Calculated properties

* BeSiCSe, free-standing 2D crystal, lattice fixed to that of BeSiCTe: RPBE+D3+SOC (remark: doubtful) IP 5.23 eV
* Mg2GeBr6, free-standing 2D crystal, lattice fixed to that of Mg2SnBr6: PW91 IP 6.78 eV
* Ge2SSe, free-standing 2D crystal: WC IP 4.60 eV
* SnSiO3, free-standing 2D crystal: HSE06@PBE IP 6.33 eV
* SnSe2 (tin selenide), free-standing 2D crystal: r²SCAN IP 6.36 eV
* WMoSe4 (tungsten molybdenum selenide), free-standing 2D crystal: PBE IP 5.15 eV
* Zr2Se3S3, sheet: r²SCAN (remark: doubtful) IP 5.42 eV
* P, free-standing 2D crystal: PBEsol IP 4.93 eV
* InSe (indium selenide), free-standing 2D crystal, -0.75% equibiaxial in-plane strain: HSE06@PBE IP 6.47 eV
* GaSBr, free-standing 2D crystal: PBEsol IP 6.29 eV
* SnS2 (tin sulfide), free-standing 2D crystal: HSE06 IP 7.34 eV
* Pt3TeS2Se3, sheet: LDA IP 5.87 eV